When AsP2Sb3Y6 [Cm] is calculated with PET-OMAD-S (machine-learned potential), the formation enthalpy is -1.41 eV/atom.